Calculated properties

Cs₂V₂HF₅ in #38
functional: r2SCAN+U
volume: 17 Å³ per atom

Li₈Ga₃ in #166
functional: r²SCAN
formation energy: -0.2 eV per atom